Simulation summary

Q: What does vdW-DF3-opt1 give for Cd substituting for In in chalcopyrite AgInS2 [I-42d] (1 in 8) (remark: doubtful: it includes the strain energy of another functional's geometry)?
A: The substitutional energy is 0.9 eV.

Task: estimate the LDA result for a bromine dopant on a tellurium site (Br$_{\mathrm{Te}}$) (3-fold site) in rhombohedral Sb$_{4}$Te$_{3}$ [R-3m] (1 of 12 replaced) (remark: doubtful: it includes the strain energy of another functional's geometry).
Answer: substitutional energy -0.7 eV

Q: What does r2SCAN give for a zinc dopant on an aluminum site (Zn$_{\mathrm{Al}}$) (12-fold site) in monoclinic Al$_{6}$Ir$_{5}$ [C2/m] (1 of 18 replaced)?
A: The substitutional energy is 1.2 eV.

Task: estimate the MS-PBEl result for a cadmium dopant on a gallium site (Cd$_{\mathrm{Ga}}$) in orthorhombic GaLa$_{2}$Te [Cmcm] (1 of 8 replaced) (remark: doubtful: it includes the strain energy of another functional's geometry).
Answer: substitutional energy 0.7 eV

Task: estimate the r²SCAN+rVV10 result for Nb substituting for Ta in TaMnRh6 [P4/mmm] (1 in 4).
Answer: substitutional energy 0.2 eV

Task: estimate the MACE-MPA-0 (machine-learned potential) result for Hf substituting for Nb in Y2NbIr3 [P63/mmc] (1 in 6).
Answer: substitutional energy -0.5 eV

Q: What does PET-OMat-S (machine-learned potential) give for Al substituting for Si in YPt2Si [Pnma] (1 in 8)?
A: The substitutional energy is 0.0 eV.

Q: What does r²SCAN+SOC give for a tungsten dopant on a zirconium site (W$_{\mathrm{Zr}}$) (site 1 of 2) in monoclinic Zr$_{4}$HfC$_{5}$ [C2/m] (1 of 12 replaced) (remark: doubtful: it includes the strain energy of another functional's geometry)?
A: The substitutional energy is 2.0 eV.